Computed values

rev-vdW-DF2 predicts that adsorbed PF on Ir(111) has a net adsorbate charge (Bader partitioning of the electron density) of 0.22 e, a ΔWF on adsorption, 1.03 nm² per adsorbate of -0.04 eV and a highest harmonic wavenumber of the adsorbate of 838 1/cm.
r2SCAN+rVV10 predicts that trimethylaluminum on Si(100)(2×1) with each dimer atom capped by one F (not dissociated, surface concentration 0.85E14 cm-2) (remark: at best metastable, as a reacted form is lower in r2SCAN+rVV10) has a Bader net charge on the adsorbed molecule or its fragments of 0.09 e and a change in vacuum level on adsorption of 0.02 eV.
r2SCAN+rVV10 predicts that BuNH2 adsorbed on diamond(100)-(2×1), with one H on each dimer atom (not dissociated, surface concentration 0.99E14 cm-2) has a Bader net charge on the adsorbed molecule or its fragments of -0.01 e and a change in vacuum level on adsorption of -0.02 eV.
rev-vdW-DF2 predicts that cyclo-C(CH2CH2)CH(O)CHCHCHCH_ads at the Ru(10-15) surface has a net adsorbate charge (Bader partitioning of the electron density) of -1.03 e, a ΔWF on adsorption, 1.35 nm² per adsorbate of -0.54 eV and a highest harmonic wavenumber of the adsorbate of 3089 1/cm.